Computed values

## an In vacancy near the interface of Al2O3 on As-terminated In0.5Ga0.5As(001), 2.3 Å into the In0.5Ga0.5As from interface 2, the lower As-terminated (001) face of In0.5Ga0.5As against Al2O3, at a site bonded to 4 As
HSE06 results
remark: one site in one model; one charge is only metastable; includes a wider rearrangement of the stack; this method missed its lab check
E_T,vert(-2→-3) − E_V(In₀.₅Ga₀.₅As): 1.37 eV
reorganisation energy released in charge state -3 after vertical charge transition from -2: 0.11 eV
E_T,vert(-3→-2) − E_V(In₀.₅Ga₀.₅As): 0.97 eV
reorganisation energy released in charge state -2 after vertical charge transition from -3: 0.29 eV
mass-weighted displacement ΔQ between charge states -2 and -3: 3.4 amu^½ Å